## K₂GeO₃ in #36
r2SCAN with spin–orbit coupling results
spin splitting ΔEVB: 0.00 meV
SOC-induced conduction-band spin splitting: 0.00 meV

## BiInWO6 in P-31c
r2SCAN with spin–orbit coupling results
spin splitting ΔEVB: 0.00 meV
valence-band spin-splitting constant: 0.00 eV Å
SOC-induced conduction-band spin splitting: 0.00 meV
spin-splitting coefficient αCB: 0.00 eV Å

## In2O(TeO3)2 in C2/c
r2SCAN with spin–orbit coupling results
spin splitting ΔEVB: 0.00 meV
valence-band spin-splitting constant: 0.00 eV Å
SOC-induced conduction-band spin splitting: 0.00 meV
spin-splitting coefficient αCB: 0.00 eV Å

## Tl2SnClF5 in I4mm
r2SCAN with spin–orbit coupling results
spin splitting ΔEVB: 0.00 meV
SOC-induced conduction-band spin splitting: 10 meV
spin-splitting coefficient αCB: 0.17 eV Å

## Cs2PtTeSe in Imm2
r2SCAN with spin–orbit coupling results
spin splitting ΔEVB: 4 meV
valence-band spin-splitting constant: 0.09 eV Å
SOC-induced conduction-band spin splitting: 62 meV

## BaSb₂Xe₅F₂₂ in #69
r2SCAN with spin–orbit coupling results
spin splitting ΔEVB: 0.00 meV
valence-band spin-splitting constant: 0.00 eV Å
SOC-induced conduction-band spin splitting: 0.00 meV
spin-splitting coefficient αCB: 0.00 eV Å

## α-Se₂Br₂
r2SCAN with spin–orbit coupling results
spin splitting ΔEVB: 12 meV
SOC-induced conduction-band spin splitting: 32 meV
spin-splitting coefficient αCB: 0.23 eV Å

## Ti₂ThO₆ in #15
r2SCAN with spin–orbit coupling results
spin splitting ΔEVB: 0.00 meV
valence-band spin-splitting constant: 0.00 eV Å
SOC-induced conduction-band spin splitting: 0.00 meV
spin-splitting coefficient αCB: 0.00 eV Å

## Li₃B₅O₁₀H₂ in #92
r2SCAN with spin–orbit coupling results
spin splitting ΔEVB: 1 meV
SOC-induced conduction-band spin splitting: 0.00 meV

## Cu₂RbCs₃As₂ in #6
r2SCAN with spin–orbit coupling results
spin splitting ΔEVB: 0.00 meV
valence-band spin-splitting constant: 0.05 eV Å
SOC-induced conduction-band spin splitting: 0.00 meV

## Ge2O3F2 in P-1
r2SCAN with spin–orbit coupling results
spin splitting ΔEVB: 0.00 meV
valence-band spin-splitting constant: 0.00 eV Å
SOC-induced conduction-band spin splitting: 0.00 meV
spin-splitting coefficient αCB: 0.00 eV Å

## BaSeCl in Immm
r2SCAN with spin–orbit coupling results
spin splitting ΔEVB: 0.00 meV
valence-band spin-splitting constant: 0.00 eV Å
SOC-induced conduction-band spin splitting: 0.00 meV
spin-splitting coefficient αCB: 0.00 eV Å

## Cs2AgClF8 in Immm
r2SCAN with spin–orbit coupling results
spin splitting ΔEVB: 0.00 meV
valence-band spin-splitting constant: 0.00 eV Å
SOC-induced conduction-band spin splitting: 0.00 meV
spin-splitting coefficient αCB: 0.00 eV Å

## NpLaNa₂O₆ in #14
r2SCAN with spin–orbit coupling results
spin splitting ΔEVB: 0.00 meV
valence-band spin-splitting constant: 0.00 eV Å
SOC-induced conduction-band spin splitting: 0.00 meV
spin-splitting coefficient αCB: 0.00 eV Å

## C₂₂H₂₆Br₂N₂O₂ in #2
r2SCAN with spin–orbit coupling results
spin splitting ΔEVB: 0.00 meV
valence-band spin-splitting constant: 0.00 eV Å
SOC-induced conduction-band spin splitting: 0.00 meV
spin-splitting coefficient αCB: 0.00 eV Å

## CsYW2O8 in P-3m1
r2SCAN with spin–orbit coupling results
spin splitting ΔEVB: 0.00 meV
valence-band spin-splitting constant: 0.00 eV Å
SOC-induced conduction-band spin splitting: 0.00 meV
spin-splitting coefficient αCB: 0.00 eV Å

## CdMgTe₂ in #8
r2SCAN with spin–orbit coupling results
spin splitting ΔEVB: 0.00 meV
valence-band spin-splitting constant: 0.12 eV Å
SOC-induced conduction-band spin splitting: 0.00 meV
spin-splitting coefficient αCB: 0.08 eV Å

## C₁₅H₁₅NO₄ in #2
r2SCAN with spin–orbit coupling results
spin splitting ΔEVB: 0.00 meV
valence-band spin-splitting constant: 0.00 eV Å
SOC-induced conduction-band spin splitting: 0.00 meV
spin-splitting coefficient αCB: 0.00 eV Å

## AgMoAsO6 in P-31c
r2SCAN with spin–orbit coupling results
spin splitting ΔEVB: 0.00 meV
valence-band spin-splitting constant: 0.00 eV Å
SOC-induced conduction-band spin splitting: 0.00 meV
spin-splitting coefficient αCB: 0.00 eV Å

## ZrHSeI in #160
r2SCAN with spin–orbit coupling results
spin splitting ΔEVB: 120 meV
SOC-induced conduction-band spin splitting: 23 meV

## Ra₂PoO₄ in #139
r2SCAN with spin–orbit coupling results
spin splitting ΔEVB: 0.00 meV
valence-band spin-splitting constant: 0.00 eV Å
SOC-induced conduction-band spin splitting: 0.00 meV
spin-splitting coefficient αCB: 0.00 eV Å

## C₉H₁₂N₂O₇S in #2
r2SCAN with spin–orbit coupling results
spin splitting ΔEVB: 0.00 meV
valence-band spin-splitting constant: 0.00 eV Å
SOC-induced conduction-band spin splitting: 0.00 meV
spin-splitting coefficient αCB: 0.00 eV Å

## Tl2PbCl8 in C2/m
r2SCAN with spin–orbit coupling results
spin splitting ΔEVB: 0.00 meV
valence-band spin-splitting constant: 0.00 eV Å
SOC-induced conduction-band spin splitting: 0.00 meV
spin-splitting coefficient αCB: 0.00 eV Å

## LaAgP2Se6 in P-31c
r2SCAN with spin–orbit coupling results
spin splitting ΔEVB: 0.00 meV
valence-band spin-splitting constant: 0.00 eV Å
SOC-induced conduction-band spin splitting: 0.00 meV
spin-splitting coefficient αCB: 0.00 eV Å

## AlSbO₃ in #148
r2SCAN with spin–orbit coupling results
spin splitting ΔEVB: 0.00 meV
valence-band spin-splitting constant: 0.00 eV Å
SOC-induced conduction-band spin splitting: 0.00 meV
spin-splitting coefficient αCB: 0.00 eV Å

## RhSbS3 in Pnma
r2SCAN with spin–orbit coupling results
spin splitting ΔEVB: 0.00 meV
valence-band spin-splitting constant: 0.00 eV Å
SOC-induced conduction-band spin splitting: 0.00 meV
spin-splitting coefficient αCB: 0.00 eV Å

## Th₂La₂S₇ in #44
r2SCAN with spin–orbit coupling results
spin splitting ΔEVB: 0.00 meV
SOC-induced conduction-band spin splitting: 0.00 meV

## NaCaBeF5 in C2/c
r2SCAN with spin–orbit coupling results
spin splitting ΔEVB: 0.00 meV
valence-band spin-splitting constant: 0.00 eV Å
SOC-induced conduction-band spin splitting: 0.00 meV
spin-splitting coefficient αCB: 0.00 eV Å

## Ra3HgNb2O9 in P-3m1
r2SCAN with spin–orbit coupling results
spin splitting ΔEVB: 0.00 meV
valence-band spin-splitting constant: 0.00 eV Å
SOC-induced conduction-band spin splitting: 0.00 meV
spin-splitting coefficient αCB: 0.00 eV Å

## LiTl3Cl6 in P21/c
r2SCAN with spin–orbit coupling results
spin splitting ΔEVB: 0.00 meV
valence-band spin-splitting constant: 0.00 eV Å
SOC-induced conduction-band spin splitting: 0.00 meV
spin-splitting coefficient αCB: 0.00 eV Å

## K₃ScB₂O₆ in #164
r2SCAN with spin–orbit coupling results
spin splitting ΔEVB: 0.00 meV
valence-band spin-splitting constant: 0.00 eV Å
SOC-induced conduction-band spin splitting: 0.00 meV
spin-splitting coefficient αCB: 0.00 eV Å

## La₄BaSi₃O₁₃ in #173
r2SCAN with spin–orbit coupling results
spin splitting ΔEVB: 0.00 meV
SOC-induced conduction-band spin splitting: 5 meV